{"compound": "Mn2Fe2Co", "space_group": "R3m", "method": "DFT (r2SCAN)", "formation energy [eV per atom]": 0.03}
{"compound": "As2BK3", "space_group": "P4_2/mnm, tetragonal", "method": "diffusion Monte Carlo on cohesion (with LDA's fixed nodes)", "DMC cohesive energy [eV per atom]": 2.79}
{"compound": "F7PbSc", "space_group": "P-1, triclinic", "method": "DFT (r2SCAN)", "modulus of rigidity [GPa]": 26, "tensile modulus [GPa]": 60}
{"compound": "CuO2Pd", "space_group": "P2/m, monoclinic", "method": "r2SCAN+U", "incompressibility [GPa]": 172}